Calculated properties

HSE06 on r²SCAN geometries gives an O atom (bonded to 1 In, 1 Ga and 1 Zn at 1.84 to 2.08 Å) (the lower in coupling of 2 such) in amorphous InGaZnO<sub>4</sub> with a low mass density of 5.24 g cm⁻³ (defect-free, melt-quenched sample 5) (remark: such values missed their lab check; a learned potential made the glass; the sign means little, as η is near 1) a quadrupole coupling C_Q of ¹⁷O of -4.93 MHz.